Calculations on TaS3 (P21/m) with r2SCAN+rVV10 yield a λ_dip (reflectance) of 400 nm and a reflectivity at the dip wavelength of 24 %.
Calculations on Tl2HgSiF6 (C2/m) with r²SCAN yield an energy separation ΔE to the next valence band of 1.73 eV.